Crystal  Space group  Method  Volume per atom [Å3/atom]
MgAgZn2  I-4m2  PBEsol  15.8